Calculated properties

Task: estimate the r2SCAN+rVV10 result for α-Bi.
Answer: net magnetic moment μ 0.00 μB per atom

Q: What does a calculation of effective masses (r2SCAN on HSE06's structure, without spin-orbit coupling) give for Mg2PN3 [Cmc2_1]?
A: The magnitude of the exchange splitting of the conduction band edge is 0.00 eV, the interband spacing to the next-higher band at the electron band edge is 0.85 eV, the minimum energy spacing between the highest and second-highest valence bands near the band edge is 0.00 eV, the m_h* along the lightest direction is 0.84 mₑ, the hole effective mass in the heaviest direction is 1.94 mₑ and the energy separation between the VBM and the opposite-spin valence band edge is 0.00 eV.

Q: What does r2SCAN+rVV10 give for an interstitial Cu atom in ordered Mg0.2Hg0.8Te [I-4m2]?
A: The V(host + one Cu atom) − V(host) is -3.5 Å3 and the Δμ_tot of the cell upon incorporation of a single Cu atom is 0.00 μB.

Task: estimate the r²SCAN result for Ir2HfMg [Fm-3m].
Answer: mass density 15.31 g/cm^3, signed distance to the hull of all other phases (positive above) -88 meV atom⁻¹, E_coh per atom 6.51 eV atom⁻¹ and DOS(E_F) 0.05 per eV per atom

Q: What does r²SCAN give for a (01-15) slab of ordered LaTe0.75S0.25 [R-3m]?
A: The vacuum work function is 2.81 eV.

Q: What does r²SCAN give for a (001) slab of Sn3Pd5Ba [Cmcm]?
A: The surface energy is 0.97 J/m².

Q: What does r²SCAN give for double perovskite MoMnSr2O6 [P2_1/c]?
A: The incompressibility is 135 GPa.

Task: estimate the HSEsol result for delafossite ScCuO2 [R-3m].
Answer: enthalpy of formation -2.60 eV atom⁻¹